Calculated properties

When B on Si's site next to P on Si's site in beta-Si3N4 [P63/m] (charge -1, spin 1/2, about C1 symmetry, nucleus: N with 1 P at 1.71 Å and 2 Si at 1.74 to 1.75 Å, 1.71 Å from the atom with the most spin) is calculated with r2SCAN on HSE06 geometries (remark: this charge is never the stable one; in a test radical the isotropic part was over 25% off the all-electron value), the isotropic ¹⁴N hyperfine coupling a is 50.3 MHz and the axial ¹⁴N hyperfine coupling b (A∥ = a + 2b) is 2.10 MHz. When a $\mathrm{Ga_{N}}$ center in wurtzite gallium mononitride [P6$_3$mc, hexagonal] (charge 0, spin 1, about C3v symmetry, nucleus: N with 4 Ga at 1.92 to 1.97 Å, 3.39 Å from the atom with the most spin, mean of 3 alike) is calculated with DD-PBE0 on HSE06 geometries, the isotropic ¹⁴N hyperfine coupling a is 3.01 MHz, the axial ¹⁴N hyperfine coupling b (A∥ = a + 2b) is 0.94 MHz and the net spin on the atom (in its Voronoi cell) is 0.033 electrons.